First-principles data

Compound	Method	Remark	Result
glassy P15Te13Se72 (at.%)	r2SCAN with HSE06's shift	a learned potential made the glass	refractive index at a wavelength of 1550 nm 3.034
glassy B35Si26H25N14 (2.157 g/cm3)	DFT-r2SCAN	a learned potential made the glass	static dielectric constant 9.86
melt-quenched amorphous Co51Fe29B20 (at.%)	DFT-r2SCAN	a learned potential made the glass	mass density 7.962 g/cm^3; mean coordination number ⟨r⟩ 12.3; mean bond length ⟨d⟩ 2.432 angstrom; E_form 0.0125 eV per atom
amorphous Si63Al22B10Y5 oxynitride with 22% N	r2SCAN with HSE06's shift	a learned potential made the glass	calculated Tauc-plot optical bandgap 5.50 eV; refractive index at a wavelength of 633 nm 1.641
amorphous Ge22Ag15S63	DFT-r2SCAN	a learned potential made the glass	static dielectric constant 9.70
glassy B48N39C8H5 (3.013 g/cm3)	DFT-r2SCAN	a learned potential made the glass	static dielectric constant 9.25
glassy (ZrO2)0.565(HfO2)0.305(La2O3)0.13	r2SCAN with HSE06's shift	a learned potential made the glass	calculated Tauc-plot optical bandgap 5.27 eV; refractive index at a wavelength of 633 nm 2.124
amorphous Si78La22 oxynitride with 35% N	r2SCAN with HSE06's shift	a learned potential made the glass	calculated Tauc-plot optical bandgap 4.98 eV; refractive index at a wavelength of 633 nm 1.813